DFT results

We ran HSE on tetragonal RbMnBi (P4/nmm) and found that its calculated band gap is 1.09 eV.
When monoclinic BaAsN (C2/m) is calculated with HSE, the calculated band gap is 0.00 eV.
We ran HSE on RbHgNpTe3 (Cmcm) and found that its calculated band gap is 1.21 eV.
When monoclinic La5O4(SeO3)2Br3 (C2/m) is calculated with HSE, the calculated band gap is 4.94 eV.
When triclinic CaBr2·4H2O (P-1) is calculated with HSE, the calculated band gap is 5.79 eV.
We ran HSE on triclinic C14H38N8NiO12 (P-1) and found that its calculated band gap is 2.99 eV.
We ran HSE on tetragonal Sr2Sn2AsP (P4mm) and found that its calculated band gap is 0.00 eV.
When orthorhombic Cs2HfO3 (Cmcm) is calculated with r²SCAN, the calculated band gap is 4.56 eV.
When orthorhombic RbVO2(HPO4) (Pbca) is calculated with r²SCAN, the calculated band gap is 2.59 eV.
We ran r²SCAN on orthorhombic La12InGa5 (Immm) and found that its calculated band gap is 0.00 eV.
We ran r²SCAN on tetragonal ScZr2AlC (P4/mmm) and found that its calculated band gap is 0.00 eV.
We ran r²SCAN on orthorhombic Sc2PaIO8 (Cmmm) and found that its calculated band gap is 2.23 eV.